First-principles data

RuCo5Cu2 (Immm), +4.5% shear strain between [001] and [100]
functional: PBEsol
electronic density of states near the Fermi level (within about 0.2 eV): 1.246 states/eV per atom
DOS spin polarization near E<sub>F</sub>: -43.62 %
maximum site-projected spin moment: 1.595 Bohr magnetons
strain energy E<sub>s</sub>: 10.80 meV/atom
stress in shear: 6.889 GPa

PbLiSeF (P4/nmm)
functional: LDA
formation energy from the elements: -1.62 eV atom⁻¹

Fe<sub>3</sub>Co (Immm), (010) plane strained biaxially by +3%
functional: r2SCAN
volume per atom: 11.9 Å^3/atom

CaRhP (P42/mmc)
functional: r2SCAN
electronic density of states near the Fermi level (within about 0.2 eV): 0.556 states/eV per atom

C<sub>10</sub>H<sub>15</sub>N<sub>3</sub>S<sub>8</sub> (P1)
functional: SevenNet-0+D3(BJ) (machine-learned potential)
volume per atom: 11.2 Å^3/atom

Sc<sub>6</sub>SeTe<sub>8</sub> (P3m1)
functional: HSE06
calculated electronic band gap: 1.11 eV

Nb<sub>2</sub>Mn<sub>3</sub>Al (Cmmm)
functional: r2SCAN
formation energy from the elements: -0.10 eV atom⁻¹

Sc<sub>4</sub>RuCu<sub>2</sub>Zn (R-3m), in the Sc<sub>4</sub>RuPd<sub>2</sub>Zn lattice
functional: WC
electronic density of states near the Fermi level (within about 0.2 eV): 0.713 states/eV per atom